Computed values

Calculations on CuSiAsS (space group R3m) with DFT-HSE06 yield a theoretical band gap E_g of 1.10 eV.